| formula | symmetry | case | theory | remark | result |
|---|---|---|---|---|---|
| Cr-Ir compound CrIr₅ | Cmmm, orthorhombic | - | r2SCAN+SOC | - | DOS within ~0.2 eV of EF 0.745 states/eV per atom; largest local spin magnetic moment μ_spin 2.406 μ_B; largest absolute orbital contribution to an atom's magnetic moment 0.077 μ_B |
| 4H-Ag | P63/mmc | +2.4% uniaxial strain along [11-20] | HSE | - | DOS within ~0.2 eV of EF 0.239 states/eV per atom; average Fermi velocity 14.79 10⁵ m/s; energy relative to the unstrained structure 1.907 meV/atom; applied uniaxial stress (σ > 0 for tension) 1.292 GPa |
| Sc-Zn-Ga compound ScZn₂Ga | P4/mmm, tetragonal | - | TPSS | - | DOS within ~0.2 eV of EF 0.565 states/eV per atom; average Fermi velocity 5.845 10⁵ m/s |
| hcp Au | P63/mmc | started as hcp | HSE | - | DOS within ~0.2 eV of EF 0.254 states/eV per atom; average Fermi velocity 14.88 10⁵ m/s |
| La-Zr-Pd compound LaZrPd₂ | P4/mmm, tetragonal | - | BEEF-vdW | - | DOS within ~0.2 eV of EF 1.138 states/eV per atom |
| Mn-Fe-Pd-Pt compound Mn₂Fe₂PdPt | P2/m, monoclinic | - | r²SCAN | not the ground state | DOS within ~0.2 eV of EF 0.676 states/eV per atom; spin polarization near the Fermi level -53.19 % |
| MoPtNi2 | I4/mmm | - | r²SCAN | - | DOS within ~0.2 eV of EF 0.752 states/eV per atom; average Fermi velocity 3.619 10⁵ m/s; Drude plasma energy ħω_p averaged over directions 4.999 eV; ωp (basal plane) 5.794 eV; free-carrier plasma energy in the c direction 2.799 eV; direction-averaged ρλ 8.656 10⁻¹⁶ Ω m² |
| iron copper sulfide FeCu₄S₄ | I-42m, tetragonal | - | HSE | - | DOS within ~0.2 eV of EF 0.259 states/eV per atom; spin polarization near the Fermi level 92.81 %; largest local spin magnetic moment μ_spin 3.599 μ_B |
| platinum cobalt silicide PtCo₃Si₄ | R3, rhombohedral | - | r2SCAN+rVV10 | - | DOS within ~0.2 eV of EF 0.424 states/eV per atom |
| Ba-Ca-Pd-Ga compound BaCaPdGa | R3m, rhombohedral | - | r2SCAN+SOC | - | DOS within ~0.2 eV of EF 0.936 states/eV per atom |
| V-Ir-Ni compound VIrNi | P6₃/mmc, hexagonal | - | mBEEF | - | DOS within ~0.2 eV of EF 0.978 states/eV per atom |
| MnWB4 | Immm | - | HSE | - | DOS within ~0.2 eV of EF 0.259 states/eV per atom; spin polarization near the Fermi level 30.91 %; largest local spin magnetic moment μ_spin 4.014 μ_B |